Simulation summary

Calculations on a Ga atom (bonded to 4 O; 3.74 Å from the defect) at an O vacancy (charge 0; the missing O was bonded to 1 In, 1 Ga and 1 Zn; nearest metals Ga at 1.6 Å, Zn at 1.6 Å, In at 1.9 Å, Ga at 3.5 Å and Ga at 3.6 Å) in a-InGaZnO4 obtained at a quenching rate of 3 K ps⁻¹ with r2SCAN (remark: such values missed their lab check; a learned potential made the glass) yield a ⁷¹Ga quadrupole coupling constant (C_Q) of -25.2 MHz and a quadrupole asymmetry parameter η of 0.54.
With r2SCAN with semicore states, we obtain for a Ga atom (bonded to 4 O at 1.81 to 1.89 Å) in amorphous phase of In-Ga-Zn-O with 2:1:3 cation stoichiometry (defect-free, melt-quenched sample 4) (remark: such values missed their lab check; a learned potential made the glass) a ⁷¹Ga quadrupole coupling constant (C_Q) of 16.1 MHz.
With r2SCAN with semicore states, we obtain for a Ga atom (bonded to 4 O at 1.81 to 1.89 Å) (the lower in coupling of 2 such) in amorphous phase of In-Ga-Zn-O with 5:1:3 cation stoichiometry (defect-free, melt-quenched sample 5) (remark: such values missed their lab check; a learned potential made the glass) a ⁷¹Ga quadrupole coupling constant (C_Q) of -14.4 MHz.
Calculations on a Ga atom (bonded to 5 O at 1.87 to 2.04 Å) (the lower in coupling of 2 such) in a-Ga-Zn-O (cation ratio Ga:Zn = 5:1) (defect-free, melt-quenched sample 7) with r2SCAN with semicore states (remark: such values missed their lab check; a learned potential made the glass) yield a ⁷¹Ga quadrupole coupling constant (C_Q) of -20.0 MHz.
Calculations on a Ga atom (bonded to 4 O; 2.90 Å from the defect) at an O vacancy holding two H (charge 0; as two H on metals; the missing O was bonded to 1 In and 2 Ga; nearest metals Ga at 1.6 Å, Ga at 2.1 Å, In at 2.4 Å, Ga at 3.2 Å and Ga at 3.6 Å) in a-In-Ga-O (cation ratio In:Ga = 1:5) with LAK on r2SCAN geometries (remark: such values missed their lab check; a learned potential made the glass) yield a ⁷¹Ga quadrupole coupling constant (C_Q) of 22.9 MHz.
With LAK on r2SCAN geometries, we obtain for a Ga atom (bonded to 4 O; 3.67 Å from the defect) at interstitial H (charge -1; as H on metal; nearest metals Ga at 1.6 Å, Ga at 2.7 Å, Zn at 2.8 Å, Zn at 3.0 Å and Ga at 3.0 Å) in a-Ga-Zn-O (cation ratio Ga:Zn = 2:1) (remark: such values missed their lab check; a learned potential made the glass; usually not the lowest form at this charge; includes a lasting rearrangement of the glass) a ⁷¹Ga quadrupole coupling constant (C_Q) of -15.8 MHz.
With r2SCAN, we obtain for a Ga atom (bonded to 4 O; 2.86 Å from the defect) at an O vacancy holding one H (charge -1; as H on metal; the missing O was bonded to 1 Ga and 2 Zn; nearest metals Zn at 1.5 Å, Ga at 1.6 Å, Zn at 1.9 Å, Ga at 3.2 Å and Zn at 3.2 Å) in a-Ga-Zn-O (cation ratio Ga:Zn = 1:2) (remark: such values missed their lab check; a learned potential made the glass; metals trap two of the electrons, and in HSE06 such forms are almost never as stable as charge +1) a ⁷¹Ga quadrupole coupling constant (C_Q) of 7.9 MHz and a quadrupole asymmetry parameter η of 0.72.
Calculations on a Ga atom (bonded to 4 O; 2.95 Å from the defect) at an O vacancy (charge +2; the missing O was bonded to 2 In and 2 Ga; nearest metals Ga at 2.2 Å, In at 2.4 Å, In at 2.5 Å, Ga at 3.0 Å and Ga at 3.3 Å) in amorphous phase of In-Ga-Zn-O with 2:3:1 cation stoichiometry with r2SCAN (remark: such values missed their lab check; a learned potential made the glass) yield a ⁷¹Ga quadrupole coupling constant (C_Q) of 21.7 MHz and a quadrupole asymmetry parameter η of 0.57.
With HSE06 on r2SCAN geometries, we obtain for a Ga atom (bonded to 4 O; 3.63 Å from the defect) at an O vacancy (charge 0; the missing O was bonded to 3 Ga; nearest metals Ga at 1.5 Å, Ga at 1.7 Å, Ga at 2.5 Å, Ga at 3.3 Å and Ga at 3.5 Å) in amorphous phase of In-Ga-Zn-O with 1:4:1 cation stoichiometry (remark: such values missed their lab check; a learned potential made the glass) a ⁷¹Ga quadrupole coupling constant (C_Q) of 11.4 MHz.
Calculations on a Ga atom (bonded to 4 O; 3.36 Å from the defect) at interstitial H (charge -1; as H on metal; nearest metals Ga at 1.7 Å, In at 1.9 Å, In at 2.4 Å, Ga at 2.9 Å and Ga at 3.4 Å) in a-In-Ga-O (cation ratio In:Ga = 1:2) with LAK on r2SCAN geometries (remark: such values missed their lab check; a learned potential made the glass; usually not the lowest form at this charge) yield a ⁷¹Ga quadrupole coupling constant (C_Q) of 22.5 MHz.
Calculations on a Ga atom (bonded to 5 O; 3.81 Å from the defect) at an O vacancy (charge 0; the missing O was bonded to 3 Ga; nearest metals Ga at 1.6 Å, Ga at 1.7 Å, Ga at 1.8 Å, Ga at 3.2 Å and Ga at 3.4 Å) in Ga2O3 (amorphous) with r2SCAN (remark: such values missed their lab check; a learned potential made the glass) yield a ⁷¹Ga quadrupole coupling constant (C_Q) of -17.0 MHz and a quadrupole asymmetry parameter η of 0.32.
With LAK on r2SCAN geometries, we obtain for a Ga atom (bonded to 4 O; 2.57 Å from the defect) at interstitial H (charge -1; as a hydroxyl; nearest metals Ga at 2.6 Å, Ga at 2.6 Å, In at 2.6 Å, Ga at 2.6 Å and In at 2.7 Å) in amorphous In-Ga-Zn oxide (In:Ga:Zn = 3:2:1) (remark: such values missed their lab check; a learned potential made the glass; it may ionize in a larger cell; metals trap two of the electrons, and in HSE06 such forms are almost never as stable as charge +1) a ⁷¹Ga quadrupole coupling constant (C_Q) of 14.2 MHz.
With LAK on r2SCAN geometries, we obtain for a Ga atom (bonded to 4 O at 1.82 to 2.00 Å) in amorphous In-Ga-Zn oxide (In:Ga:Zn = 3:1:1) (defect-free, quenched sample 5) (remark: such values missed their lab check; a learned potential made the glass) a ⁷¹Ga quadrupole coupling constant (C_Q) of 24.4 MHz.
With r2SCAN with semicore states, we obtain for a Ga atom (bonded to 4 O at 1.81 to 1.89 Å) (the lower in coupling of 2 such) in amorphous phase of In-Ga-Zn-O with 1:1:4 cation stoichiometry (defect-free, melt-quenched sample 5) (remark: such values missed their lab check; a learned potential made the glass) a ⁷¹Ga quadrupole coupling constant (C_Q) of -14.0 MHz.
Calculations on a Ga atom (bonded to 5 O at 1.88 to 2.06 Å) in amorphous phase of In-Ga-Zn-O with 2:1:2 cation stoichiometry (defect-free, melt-quenched sample 7) with r2SCAN with semicore states (remark: such values missed their lab check; a learned potential made the glass) yield a ⁷¹Ga quadrupole coupling constant (C_Q) of -17.9 MHz.
Calculations on a Ga atom (bonded to 5 O at 1.83 to 2.28 Å) in amorphous phase of In-Ga-Zn-O with 1:2:1 cation stoichiometry (defect-free, melt-quenched sample 7) with LAK on r2SCAN geometries (remark: such values missed their lab check; a learned potential made the glass) yield a ⁷¹Ga quadrupole coupling constant (C_Q) of 16.4 MHz.